Relaxed structures from a DFT study of these cases:
- an O vacancy with added H near the interface of Al2O3 on GaN(0001)
- an O vacancy near the interface of Al2O3 on GaN(0001)

They can include metastable forms and reference structures, such as a clean host or a free molecule. Learned potentials proposed many of the starting structures, and made any amorphous part.

A periodic cell (Al52Ga75H5N75O78, charge +3), relaxed in r2SCAN:
285
Lattice="11.4785 0 0 -0.4415 11.47 0 -0.3313 -0.3754 23.6772" pbc="T T T"
N 7.881 5.506 0.041
N 8.763 2.455 0.105
N 2.547 3.999 0.056
N 10.974 4.789 0.128
N 0.806 10.101 0.053
N 6.552 0.171 0.238
N 0.348 1.695 0.199
N 4.763 6.269 0.201
N 6.965 8.559 0.164
N 1.698 7.063 0.277
N 10.056 7.853 0.289
N 3.915 9.369 0.264
N 9.188 10.892 0.251
Ga 5.177 1.486 0.687
Ga 2.161 2.207 0.723
Ga 7.378 3.741 0.686
Ga 8.32 0.728 0.848
Ga 10.489 3.016 0.787
Ga 4.322 4.465 0.764
Ga 1.246 5.239 0.812
Ga 9.597 6.012 0.815
Ga 6.572 6.754 0.803
Ga 2.55 10.636 0.798
Ga 10.978 11.352 0.822
Ga 3.487 7.565 0.87
Ga 0.354 8.357 0.854
Ga 8.692 9.096 0.893
Ga 5.688 9.836 0.873
N 5.186 1.445 2.666
N 2.112 2.206 2.682
N 10.501 2.976 2.73
N 7.396 3.731 2.673
N 4.308 4.488 2.719
N 2.537 10.626 2.74
N 8.291 0.691 2.772
N 1.231 5.262 2.75
N 9.613 6.021 2.757
N 6.532 6.789 2.75
N 3.437 7.561 2.791
N 0.352 8.333 2.781
N 8.72 9.096 2.81
N 5.651 9.857 2.792
N 10.951 11.377 2.752
Ga 5.641 3.217 3.343
Ga 6.511 0.19 3.38
Ga 3.432 0.943 3.358
Ga 0.35 1.701 3.371
Ga 8.724 2.485 3.375
Ga 2.549 3.978 3.376
Ga 10.941 4.754 3.395
Ga 7.842 5.499 3.374
Ga 4.765 6.269 3.38
Ga 1.667 7.042 3.411
Ga 10.053 7.808 3.404
Ga 6.958 8.569 3.428
Ga 3.87 9.358 3.398
Ga 0.787 10.112 3.423
Ga 9.174 10.886 3.412
N 6.504 0.179 5.327
N 3.412 0.934 5.314
N 0.331 1.689 5.327
N 8.721 2.469 5.331
N 5.631 3.223 5.303
N 2.528 3.981 5.335
N 10.925 4.75 5.348
N 7.832 5.513 5.326
N 4.746 6.285 5.333
N 3.854 9.353 5.346
N 1.646 7.04 5.357
N 10.043 7.808 5.354
N 6.95 8.583 5.368
N 0.766 10.1 5.362
N 9.164 10.876 5.356
Ga 5.175 1.446 5.95
Ga 4.304 4.494 5.937
Ga 11.368 -0.09 5.992
Ga 8.272 0.68 5.966
Ga 2.089 2.195 5.973
Ga 10.489 2.962 5.972
Ga 7.391 3.736 5.963
Ga 1.206 5.258 5.989
Ga 9.591 6.023 5.973
Ga 6.516 6.792 5.968
Ga 3.414 7.562 5.96
Ga 0.324 8.314 5.999
Ga 8.724 9.088 5.988
Ga 5.621 9.869 5.975
Ga 2.527 10.625 5.976
N 8.263 0.667 7.922
N 5.153 1.446 7.9
N 2.072 2.186 7.942
N 10.485 2.949 7.937
N 7.385 3.738 7.924
N 4.293 4.504 7.891
N 9.571 6.02 7.929
N 6.511 6.811 7.922
N 3.394 7.567 7.917
N 8.72 9.083 7.944
N 5.603 9.881 7.933
N 2.502 10.618 7.928
N 11.362 -0.109 7.951
N 1.185 5.255 7.967
N 0.312 8.301 7.962
Ga 8.708 2.446 8.537
Ga 5.61 3.22 8.511
Ga 2.539 3.974 8.516
Ga 4.737 6.299 8.49
Ga 6.939 8.61 8.541
Ga 3.83 9.357 8.536
Ga 6.488 0.207 8.557
Ga 3.408 0.915 8.561
Ga 0.309 1.659 8.591
Ga 10.867 4.744 8.562
Ga 7.811 5.526 8.572
Ga 1.646 7.046 8.577
Ga 10.021 7.787 8.59
Ga 0.755 10.079 8.597
Ga 9.15 10.87 8.577
N 4.731 6.321 10.43
N 6.455 0.269 10.52
N 3.388 0.896 10.53
N 8.704 2.445 10.485
N 5.597 3.232 10.463
N 2.559 3.964 10.488
N 10.824 4.737 10.546
N 6.915 8.66 10.501
N 3.805 9.372 10.493
N 9.145 10.868 10.532
N 0.295 1.618 10.595
N 7.769 5.535 10.558
N 1.66 7.012 10.594
N 10.003 7.759 10.555
N 0.75 10.018 10.573
Ga 7.367 3.71 11.049
Ga 4.332 4.545 11.011
Ga 1.171 5.188 10.982
Ga 5.569 9.96 11.047
Ga 2.087 2.176 11.08
Ga 10.44 2.919 11.104
Ga 6.456 6.862 11.09
Ga 3.449 7.592 11.084
Ga 8.701 9.1 11.121
Ga 8.245 0.672 11.194
Ga 5.103 1.508 11.186
Ga 0.283 8.235 11.214
Ga 2.482 10.599 11.188
Ga -0.585 11.258 11.243
Ga 9.504 6.019 11.275
H 8.304 0.641 12.736
O 0.973 4.922 12.825
O 1.903 2.313 12.93
O 7.32 3.337 12.89
O 4.794 4.777 12.872
O 6.458 7.337 12.917
O 3.916 7.576 12.928
O 5.218 10.152 12.881
O 4.722 1.921 13.046
O 8.89 8.924 12.986
O 10.426 2.915 13.095
O 0.124 7.818 13.1
O -0.441 10.655 13.063
O 2.428 10.799 13.103
O 9.041 6.12 13.179
Al 0.625 3.366 13.651
Al 5.61 3.362 13.714
Al 8.037 7.56 13.718
Al 5.251 8.577 13.706
Al 4.072 6.064 13.822
Al 0.846 6.371 13.819
Al 8.777 2.934 13.885
Al 10.422 9.133 14.026
Al 4 11.017 14.016
Al 0.957 11.003 14.182
Al 3.028 2.317 14.331
O 2.443 6.155 14.574
O 8.616 1.362 14.842
Al 9.455 5.779 14.943
O 4.165 3.566 14.993
O -0.194 5.586 15.004
O 6.747 8.526 14.957
O 4.214 9.423 15.036
O 5.639 0.355 15.096
O 0.561 9.49 15.113
O 0.483 0.716 15.155
O 3.256 0.727 15.179
O 1.481 3.089 15.198
O 6.626 3.094 15.222
O 9.02 4.077 15.17
O 9.483 7.719 15.166
O 9.289 10.334 15.34
Al 10.196 0.564 15.36
O 4.743 6.529 15.436
Al 6.969 1.379 15.498
O 7.521 5.963 15.621
Al 7.928 9.458 15.987
Al 3.006 6.484 16.211
Al 6.367 7.173 16.218
Al 7.5 4.28 16.281
Al 4.531 0.93 16.53
Al 5.082 9.744 16.522
O 10.441 1.781 16.634
Al 0.751 2.139 16.564
Al 4.397 3.966 16.713
Al 0.189 5.423 16.714
Al 0.73 8.881 16.72
O 1.36 7.14 16.771
O 6.747 10.496 16.794
O 9.962 5.916 17.073
O 6.301 1.465 17.162
Al 9.488 7.601 17.158
O 7.83 8.1 17.17
O 5.22 8.12 17.338
O 3.915 2.389 17.37
O 5.965 4.584 17.385
O 3.214 5.181 17.377
O 0.394 3.858 17.472
O 10.632 8.893 17.457
O 4.062 10.833 17.509
H 2.52 10.229 17.604
O 8.554 3.883 17.747
Al 9.527 2.461 17.927
O 1.618 9.959 17.936
O 1.487 1.437 18.042
Al 7.13 0.29 18.075
O 8.622 1.034 18.479
Al 9.112 5.332 18.761
Al 1.547 0.033 19.092
Al 3.45 2.34 19.096
O 9.696 7.273 19.128
Al 5.017 7.73 19.063
Al 5.939 4.692 19.238
Al 10.261 9.27 19.201
O -0.579 10.99 19.232
O 10.576 2.237 19.349
Al 0.383 3.494 19.326
O 2.227 3.625 19.42
Al 2.976 5.261 19.375
O 4.645 6.044 19.361
O 3.625 8.835 19.391
O 8.689 10.124 19.355
O 5.913 10.876 19.383
O 3.378 0.555 19.526
O 10.73 4.963 19.484
O 1.653 6.506 19.483
Al 4.128 10.669 19.492
Al 9.924 0.504 19.605
O 4.905 3.294 19.702
O 7.582 5.228 19.719
Al 2.011 8.212 19.849
Al -0.2 6.651 19.883
O 6.434 8.156 19.935
O 0.27 8.523 19.935
Al 7.129 9.711 19.912
O 1.621 -0.331 21.076
O 9.367 0.649 21.33
O 6.787 2.095 21.312
O 0.554 3.606 21.28
O 3.099 5.126 21.301
O 3.951 10.595 21.362
O 3.436 2.245 21.479
O 5.836 4.812 21.519
Al 5.306 2.95 21.598
O 8.995 3.87 21.575
O 10.82 6.341 21.592
O 2.046 8.559 21.588
O 10.102 9.258 21.625
Al 3.144 0.445 21.743
Al 7.633 5.149 21.694
O 8.027 6.947 21.717
O 4.815 7.652 21.745
O 7.3 9.75 21.659
Al 2.259 3.628 21.84
Al 0.522 9.614 21.822
Al 8.39 2.147 21.908
Al 10.645 4.509 21.932
Al 6.633 8.081 21.925
Al 4.496 5.897 22.038
Al 3.671 8.992 22.125
Al 8.826 10.499 22.115
Al 9.634 7.535 22.154
H 6.261 -0.243 22.895
H -0.008 1.308 22.855
H 1.374 6.719 22.936
N 5.279 2.868 23.632
N 3.093 0.513 23.668

A periodic cell (Al52Ga75H5N75O78, charge +3), relaxed in r2SCAN:
285
Lattice="11.4785 0 0 -0.4415 11.47 0 -0.3313 -0.3754 23.6772" pbc="T T T"
N 8.774 2.443 0.14
N 2.557 3.976 0.054
N 7.887 5.48 0.065
N 0.822 10.082 0.069
N 6.557 0.16 0.234
N 0.357 1.676 0.206
N 10.984 4.765 0.154
N 4.762 6.267 0.179
N 6.96 8.538 0.155
N 3.917 9.344 0.172
N 1.699 7.047 0.265
N 10.059 7.832 0.309
N 9.189 10.885 0.289
Ga 5.179 1.465 0.686
Ga 2.172 2.183 0.719
Ga 7.381 3.719 0.702
Ga 10.503 2.994 0.808
Ga 4.327 4.458 0.756
Ga 1.259 5.223 0.812
Ga 9.605 5.995 0.828
Ga 6.571 6.735 0.795
Ga 3.487 7.563 0.839
Ga 5.674 9.82 0.832
Ga 2.569 10.613 0.772
Ga 10.99 11.332 0.831
Ga 8.318 0.714 0.865
Ga 0.359 8.342 0.857
Ga 8.693 9.081 0.895
N 5.19 1.436 2.664
N 2.12 2.194 2.68
N 10.509 2.963 2.746
N 7.398 3.719 2.683
N 4.314 4.481 2.711
N 6.534 6.777 2.742
N 2.551 10.612 2.72
N 8.292 0.682 2.785
N 1.241 5.251 2.75
N 9.618 6.007 2.768
N 3.442 7.555 2.767
N 0.358 8.32 2.784
N 8.721 9.084 2.812
N 5.648 9.845 2.762
N 10.961 11.366 2.76
Ga 3.438 0.929 3.35
Ga 5.642 3.208 3.341
Ga 6.509 0.175 3.369
Ga 0.361 1.69 3.373
Ga 8.728 2.475 3.378
Ga 2.558 3.966 3.372
Ga 10.951 4.743 3.397
Ga 7.843 5.49 3.371
Ga 4.765 6.263 3.368
Ga 1.677 7.033 3.403
Ga 10.058 7.798 3.4
Ga 6.955 8.561 3.412
Ga 3.875 9.346 3.386
Ga 0.802 10.101 3.412
Ga 9.181 10.874 3.406
N 6.505 0.172 5.318
N 3.417 0.927 5.307
N 0.342 1.686 5.326
N 8.725 2.468 5.331
N 5.634 3.219 5.301
N 2.536 3.976 5.332
N 10.933 4.744 5.349
N 7.833 5.509 5.322
N 4.747 6.28 5.323
N 1.655 7.034 5.35
N 3.857 9.345 5.335
N 10.048 7.803 5.35
N 6.95 8.579 5.354
N 0.777 10.095 5.353
N 9.172 10.872 5.352
Ga 8.275 0.677 5.947
Ga 5.178 1.442 5.941
Ga 4.309 4.492 5.936
Ga 11.38 -0.094 5.98
Ga 2.098 2.191 5.971
Ga 10.496 2.954 5.967
Ga 7.393 3.733 5.96
Ga 1.215 5.254 5.981
Ga 9.593 6.017 5.961
Ga 6.516 6.788 5.954
Ga 3.42 7.557 5.956
Ga 0.332 8.311 5.984
Ga 8.725 9.084 5.973
Ga 5.622 9.862 5.961
Ga 2.536 10.62 5.969
N -0.099 -0.103 7.938
N 8.268 0.673 7.899
N 5.159 1.448 7.893
N 2.083 2.19 7.941
N 10.492 2.942 7.932
N 7.386 3.74 7.923
N 4.299 4.507 7.893
N 9.57 6.016 7.917
N 6.509 6.809 7.909
N 3.399 7.566 7.917
N 0.321 8.304 7.946
N 8.722 9.085 7.931
N 5.602 9.877 7.918
N 2.51 10.623 7.923
N 1.192 5.257 7.96
Ga 6.497 0.203 8.529
Ga 8.711 2.447 8.526
Ga 5.613 3.219 8.511
Ga 2.545 3.978 8.515
Ga 10.873 4.741 8.538
Ga 4.742 6.3 8.494
Ga 6.935 8.607 8.518
Ga 3.832 9.358 8.532
Ga 9.16 10.883 8.536
Ga 3.417 0.919 8.561
Ga 0.324 1.662 8.589
Ga 7.808 5.531 8.563
Ga 1.648 7.049 8.568
Ga 10.03 7.785 8.557
Ga 0.764 10.08 8.585
N 4.736 6.327 10.443
N 6.477 0.259 10.479
N 3.406 0.909 10.535
N 8.705 2.452 10.476
N 5.599 3.232 10.469
N 2.562 3.979 10.49
N 10.828 4.733 10.513
N 10.009 7.758 10.518
N 6.91 8.661 10.478
N 3.8 9.376 10.491
N 9.164 10.896 10.482
N 0.319 1.632 10.607
N 7.757 5.552 10.556
N 1.652 7.022 10.589
N 0.758 10.027 10.562
Ga 7.37 3.72 11.045
Ga 4.336 4.549 11.017
Ga 1.166 5.198 10.968
Ga 8.71 9.127 11.016
Ga 5.572 9.966 11.032
Ga 2.112 2.191 11.101
Ga 10.442 2.923 11.087
Ga 6.448 6.886 11.111
Ga 3.439 7.596 11.08
Ga 8.254 0.67 11.172
Ga 5.145 1.487 11.169
Ga 9.517 6.01 11.225
Ga 0.274 8.25 11.204
Ga 2.483 10.616 11.19
Ga -0.574 11.27 11.22
H 8.296 0.602 12.709
O 0.894 4.96 12.803
O 5.179 10.199 12.843
O 7.324 3.364 12.885
O 4.782 4.746 12.892
O 3.904 7.553 12.926
O 8.886 9.001 12.864
O 1.969 2.413 12.956
O 6.462 7.44 12.977
O -0.435 10.661 13.037
O 4.881 1.752 13.067
O 10.422 2.933 13.079
O 9.058 6.099 13.13
O 0.086 7.869 13.1
O 2.397 10.9 13.104
Al 8.134 7.573 13.521
Al 0.604 3.402 13.624
Al 5.618 3.31 13.712
Al 5.137 8.649 13.72
Al 4.046 6.049 13.839
Al 0.771 6.399 13.809
Al 8.78 2.982 13.876
Al 4.006 11.217 13.94
Al 10.366 9.199 13.995
Al 0.933 10.961 14.177
Al 2.929 2.402 14.47
O 2.384 6.113 14.531
O 8.654 1.39 14.779
O 4.149 3.601 15.017
O -0.292 5.662 14.992
Al 9.342 5.848 15.002
O 9.213 7.831 15.026
O 4.097 9.523 14.986
O 5.788 0.216 15.121
O 0.506 0.757 15.09
O 3.402 0.85 15.211
O 6.614 3.054 15.219
O 1.41 3.151 15.212
O 8.978 4.112 15.178
O 6.47 8.733 15.15
O 0.528 9.503 15.183
O 9.35 10.339 15.231
Al 10.211 0.574 15.295
Al 7.05 1.357 15.514
O 4.638 6.585 15.483
O 7.416 5.95 15.619
Al 8.071 9.34 15.93
Al 5.365 10.097 16.103
Al 2.874 6.402 16.185
Al 6.308 7.195 16.221
Al 7.462 4.269 16.296
Al 4.566 0.954 16.636
O 10.41 1.738 16.622
Al 0.706 2.137 16.555
Al 0.085 5.436 16.703
O 1.265 7.081 16.749
Al 4.382 3.97 16.754
Al 0.697 8.866 16.803
O 7.042 10.599 16.755
O 9.862 5.954 17.021
O 6.364 1.484 17.162
O 7.756 8.057 17.185
H 4.339 8.225 17.239
O 5.952 4.552 17.415
O 3.187 5.178 17.394
O 4.325 10.826 17.445
O 3.944 2.411 17.451
O 0.339 3.855 17.451
Al 9.349 7.533 17.534
O 5.236 8.017 17.53
O 10.516 8.833 17.491
O 8.551 3.865 17.757
O 1.497 1.338 17.902
Al 9.537 2.447 17.93
Al 7.184 0.281 18.084
O 1.523 9.669 18.22
O 8.627 1.075 18.579
Al 9.089 5.232 18.861
Al 1.638 -0.053 18.958
Al 3.508 2.329 19.204
O 9.567 7.068 19.232
Al 10.349 9.444 19.184
O -0.539 11.095 19.221
O 10.609 2.258 19.34
Al 0.402 3.5 19.324
Al 5.934 4.632 19.259
Al 4.174 10.629 19.346
O 3.402 0.509 19.422
O 2.236 3.617 19.397
Al 2.911 5.304 19.379
O 4.638 5.961 19.42
O 1.63 6.588 19.437
Al 5.026 7.664 19.379
O 3.683 8.82 19.41
O 8.747 10.134 19.412
O 5.977 10.862 19.395
O 10.765 4.939 19.479
Al 1.898 8.412 19.619
Al 9.959 0.568 19.662
O 4.981 3.219 19.765
O 7.556 5.139 19.782
Al -0.206 6.632 19.926
Al 7.175 9.719 19.939
O 6.565 8.124 19.963
O 0.1 8.459 19.997
O 1.181 11.122 21.087
O 0.557 3.585 21.286
O 3.054 5.115 21.303
O 3.972 10.601 21.307
O 9.418 0.658 21.384
O 6.82 2.053 21.372
O 3.407 2.203 21.409
O 2.013 8.591 21.453
Al 5.349 2.92 21.631
O 9.014 3.849 21.597
O 5.83 4.779 21.578
O 10.822 6.296 21.629
O 4.82 7.622 21.614
Al 3.146 0.395 21.724
Al 7.631 5.117 21.737
O 10.101 9.267 21.727
O 7.318 9.755 21.69
Al 2.254 3.599 21.841
O 8.046 6.908 21.756
Al 0.523 9.605 21.836
Al 8.418 2.132 21.949
Al 6.679 8.069 21.928
Al 10.659 4.482 21.965
Al 4.477 5.866 22.016
Al 3.636 8.986 22.006
Al 9.652 7.522 22.17
Al 8.842 10.499 22.154
H 6.269 -0.239 22.89
H -0.003 1.286 22.863
H 1.362 6.701 22.922
N 5.277 2.848 23.641
N 3.106 0.498 23.657

A periodic cell (Al52Ga75H5N75O78, charge +3), relaxed in r2SCAN:
285
Lattice="11.4785 0 0 -0.4415 11.47 0 -0.3313 -0.3754 23.6772" pbc="T T T"
N 8.749 2.454 0.128
N 2.538 3.998 0.051
N 10.961 4.783 0.143
N 7.866 5.498 0.052
N 0.793 10.093 0.051
N 6.536 0.169 0.235
N 0.335 1.689 0.2
N 4.747 6.264 0.199
N 6.953 8.553 0.166
N 3.89 9.36 0.189
N 1.682 7.061 0.265
N 10.038 7.843 0.314
N 9.161 10.897 0.285
Ga 5.158 1.477 0.673
Ga 2.153 2.199 0.707
Ga 7.362 3.736 0.691
Ga 10.481 3.008 0.793
Ga 4.311 4.463 0.76
Ga 1.238 5.238 0.806
Ga 9.583 6.007 0.823
Ga 6.557 6.751 0.796
Ga 3.474 7.574 0.841
Ga 5.655 9.826 0.833
Ga 2.543 10.627 0.76
Ga 10.966 11.342 0.817
Ga 8.296 0.727 0.862
Ga 0.341 8.357 0.85
Ga 8.674 9.094 0.9
N 5.181 1.442 2.662
N 2.11 2.203 2.676
N 10.5 2.971 2.738
N 7.391 3.728 2.681
N 4.306 4.484 2.719
N 1.231 5.259 2.749
N 6.528 6.785 2.749
N 2.538 10.621 2.719
N 8.283 0.689 2.787
N 9.61 6.015 2.769
N 3.434 7.561 2.774
N 0.35 8.328 2.783
N 8.716 9.092 2.82
N 5.64 9.852 2.77
N 10.951 11.373 2.754
Ga 3.429 0.936 3.343
Ga 5.637 3.212 3.338
Ga 6.502 0.181 3.368
Ga 0.353 1.695 3.363
Ga 8.722 2.483 3.373
Ga 2.548 3.973 3.367
Ga 10.943 4.749 3.392
Ga 7.837 5.497 3.371
Ga 4.759 6.269 3.366
Ga 1.669 7.041 3.401
Ga 10.052 7.805 3.399
Ga 6.949 8.568 3.414
Ga 3.865 9.355 3.382
Ga 0.792 10.109 3.41
Ga 9.175 10.882 3.406
N 6.51 0.173 5.325
N 3.419 0.929 5.309
N 0.344 1.685 5.324
N 8.731 2.467 5.332
N 5.639 3.219 5.305
N 2.538 3.977 5.333
N 7.84 5.511 5.327
N 4.753 6.283 5.328
N 3.86 9.348 5.339
N 10.937 4.745 5.351
N 1.658 7.037 5.355
N 10.052 7.804 5.356
N 6.957 8.58 5.361
N 0.778 10.098 5.358
N 9.178 10.872 5.357
Ga 8.284 0.677 5.948
Ga 5.181 1.441 5.94
Ga 4.313 4.494 5.928
Ga 11.383 -0.092 5.986
Ga 2.099 2.192 5.966
Ga 10.502 2.954 5.965
Ga 7.402 3.734 5.954
Ga 1.219 5.255 5.98
Ga 9.601 6.019 5.964
Ga 6.524 6.79 5.956
Ga 3.425 7.559 5.954
Ga 0.336 8.313 5.987
Ga 8.732 9.085 5.98
Ga 5.627 9.86 5.959
Ga 2.538 10.622 5.97
N 8.29 0.664 7.908
N 5.172 1.44 7.901
N 2.092 2.186 7.942
N 10.51 2.936 7.935
N 7.408 3.737 7.921
N 4.312 4.505 7.89
N 9.591 6.013 7.927
N 6.531 6.808 7.918
N 3.417 7.563 7.922
N 8.739 9.079 7.948
N 5.62 9.867 7.923
N 2.522 10.619 7.933
N -0.087 -0.107 7.953
N 1.208 5.254 7.965
N 0.335 8.302 7.957
Ga 6.518 0.189 8.517
Ga 8.73 2.442 8.525
Ga 5.634 3.221 8.489
Ga 2.561 3.97 8.513
Ga 10.892 4.733 8.541
Ga 4.764 6.296 8.489
Ga 6.955 8.603 8.534
Ga 3.85 9.355 8.531
Ga 3.421 0.918 8.559
Ga 0.338 1.658 8.602
Ga 7.83 5.526 8.565
Ga 1.666 7.046 8.567
Ga 10.048 7.78 8.575
Ga 0.777 10.077 8.596
Ga 9.178 10.872 8.559
N 5.631 3.233 10.449
N 4.778 6.317 10.442
N 6.51 0.238 10.474
N 3.418 0.912 10.548
N 8.73 2.442 10.477
N 2.59 3.966 10.491
N 10.862 4.715 10.519
N 10.04 7.747 10.547
N 6.937 8.657 10.508
N 3.829 9.371 10.498
N 9.192 10.874 10.52
N 0.34 1.62 10.629
N 7.795 5.539 10.562
N 1.686 7.019 10.593
N 0.781 10.019 10.582
Ga 7.399 3.712 11.047
Ga 4.363 4.54 11.004
Ga 1.2 5.193 10.963
Ga 5.591 9.958 11.046
Ga 5.184 1.486 11.078
Ga 2.122 2.198 11.142
Ga 10.462 2.911 11.108
Ga 6.495 6.87 11.123
Ga 3.478 7.582 11.071
Ga 8.74 9.105 11.074
Ga 8.283 0.665 11.174
Ga 9.558 5.984 11.233
Ga 0.311 8.238 11.223
Ga 2.508 10.606 11.19
Ga -0.545 11.261 11.255
H 8.306 0.622 12.715
O 0.959 4.978 12.795
O 7.326 3.338 12.88
O 4.811 4.701 12.877
O 4.009 7.531 12.905
O 8.956 8.943 12.932
O 5.176 10.203 12.89
O 4.99 1.685 13.016
O 1.943 2.442 13.005
O 6.573 7.412 12.996
O 10.405 2.927 13.098
O 9.147 6.029 13.143
O 0.168 7.875 13.142
O -0.37 10.66 13.088
O 2.481 10.904 13.113
Al 8.243 7.491 13.599
Al 5.64 3.279 13.717
Al 0.555 3.474 13.675
Al 5.258 8.611 13.68
Al 4.542 0.046 13.757
Al 4.113 6.018 13.832
Al 0.853 6.394 13.833
Al 8.743 2.896 13.899
Al 10.446 9.172 14.028
Al 1.005 11.052 14.219
O 2.469 6.168 14.544
Al 2.83 2.465 14.558
O 8.608 1.298 14.82
H 3.083 9.28 14.905
O 4.157 3.566 14.995
O -0.166 5.5 14.968
Al 9.47 5.735 15.006
O 0.485 0.772 15.141
O 9.438 7.703 15.071
O 6.452 8.783 15.119
O 4.026 9.169 15.081
O 5.651 0.103 15.183
O 3.325 0.868 15.152
O 6.63 2.97 15.211
O 8.977 4.044 15.176
O 0.746 9.561 15.216
O 1.35 3.178 15.272
O 9.356 10.3 15.279
Al 10.2 0.556 15.352
O 4.756 6.474 15.449
Al 6.982 1.227 15.563
O 7.486 5.959 15.628
Al 7.944 9.501 15.97
Al 3.016 6.496 16.202
Al 6.34 7.213 16.214
Al 7.457 4.25 16.278
Al 5.182 9.809 16.39
Al 4.493 0.902 16.618
Al 0.668 2.136 16.629
O 10.373 1.737 16.665
Al 4.374 3.962 16.743
Al 0.218 5.411 16.708
O 1.343 7.118 16.716
Al 0.791 8.908 16.844
O 6.912 10.663 16.799
O 9.972 5.91 16.959
O 7.831 8.126 17.094
O 6.247 1.474 17.181
Al 9.462 7.566 17.21
O 5.233 8.153 17.343
O 3.866 2.399 17.402
O 5.949 4.533 17.387
O 3.174 5.179 17.355
O 10.601 8.876 17.426
O 0.343 3.838 17.504
O 4.148 10.804 17.486
O 8.545 3.906 17.743
O 1.473 1.321 17.959
Al 9.509 2.483 17.969
Al 7.105 0.346 18.151
O 1.551 9.694 18.285
O 8.57 1.118 18.597
Al 9.076 5.328 18.792
Al 1.578 -0.063 19.044
O 9.606 7.165 19.051
Al 5.021 7.73 19.057
Al 10.26 9.361 19.143
Al 3.459 2.349 19.166
Al 5.911 4.681 19.245
O -0.605 11.039 19.216
O 4.626 6.029 19.336
O 10.589 2.251 19.366
Al 0.364 3.525 19.367
O 2.211 3.647 19.412
Al 2.91 5.333 19.375
O 1.594 6.594 19.415
O 8.674 10.133 19.363
Al 4.096 10.624 19.399
O 5.901 10.868 19.401
O 3.371 0.55 19.501
O 10.707 4.965 19.488
O 3.677 8.809 19.457
Al 9.915 0.541 19.649
Al 1.895 8.41 19.644
O 4.932 3.263 19.722
O 7.549 5.195 19.742
Al -0.245 6.665 19.893
O 6.456 8.132 19.929
Al 7.112 9.707 19.919
O 0.08 8.486 20.019
O 1.582 -0.331 21.07
O 6.779 2.077 21.344
O 0.536 3.629 21.293
O 3.057 5.157 21.291
O 3.932 10.607 21.331
O 9.363 0.654 21.371
O 3.405 2.25 21.44
O 5.808 4.803 21.539
O 1.989 8.597 21.47
Al 5.305 2.943 21.607
O 8.977 3.862 21.591
O 10.764 6.329 21.601
Al 3.124 0.425 21.7
Al 7.609 5.143 21.704
O 8.009 6.937 21.731
O 4.814 7.636 21.742
O 10.045 9.274 21.722
O 7.27 9.752 21.669
Al 2.244 3.641 21.834
Al 0.477 9.599 21.802
Al 8.379 2.143 21.931
Al 6.614 8.074 21.917
Al 10.618 4.514 21.95
Al 4.471 5.9 22.032
Al 3.623 8.978 22.013
Al 8.788 10.502 22.147
Al 9.607 7.545 22.178
H 6.247 -0.238 22.892
H -0.023 1.297 22.857
H 1.353 6.722 22.922
N 3.08 0.515 23.647
N 5.263 2.862 23.637
